hafnon (hafnium(IV) silicate), La–P defect pair (La_Hf–P_Si), ground-state structure at each charge state q by HSE06 hybrid DFT (remark: not checked against measurements) => transition level above valence band (+1/0) 0.09 eV, pressure coefficient of the transition level's height above the valence band (+1/0) 7 meV/GPa, pressure coefficient of the transition level's depth below the conduction band (+1/0) 18 meV/GPa